With ωB97M-V//ωB97X-D3(BJ), we obtain for gaseous AlCl3(PMe3) (name: trichloro(trimethylphosphine)aluminium) (remark: the ion is at best metastable) an Al 3s contribution to the orbital occupied by the extra electron in the fragmented anion of 37 %, an Al 3p contribution to the orbital occupied by the extra electron in the fragmented anion of 31 %, a Cl 3p contribution to the orbital occupied by the extra electron in the fragmented anion of 24 %, a contribution from outside the free atoms' occupied shells to the added electron's orbital in the fragmented anion of 6 % and a root-mean-square radius of the orbital occupied by the excess electron in the dissociated anion of 2.0 Å.